Within rev-vdW-DF2, SbAsSSe2 [C2/m] (remark: doubtful: the cell and its end members may not have kept one structure) is found to have a ΔE_mix vs. R-3m Sb2SSe2 and R-3m As2SSe2 of 20.40 meV/atom.